Simulation summary

With HSE06, we obtain for Zn2Ca3Sr (P4/mmm, No. 123) (remark: doubtful: it includes the strain energy of another functional's geometry) a formation energy of -0.10 eV/atom.
With PBEsol, we obtain for SnAl4Sb (P4/mmm, No. 123) a formation energy of 0.20 eV/atom.
With mBEEF, we obtain for LiKO (Cmce, No. 64) a formation energy of -1.63 eV/atom.
Calculations on BaLi2SbP (I4mm, No. 107) with SOGGA yield a formation energy of -0.78 eV/atom.